Q: What does r²SCAN give for Bi₂CaGe₂ (space group P2₁/m, No. 11)?
A: The density ρ is 6.66 g/cc, the ΔE vs. competing phases is 82 meV/atom, the atomisation energy per atom is 3.18 eV/atom and the total DOS at the Fermi energy is 0.16 per eV per atom.

Task: estimate the r²SCAN result for Al₂Co (space group Pnma, No. 62).
Answer: E_form -0.34 eV/atom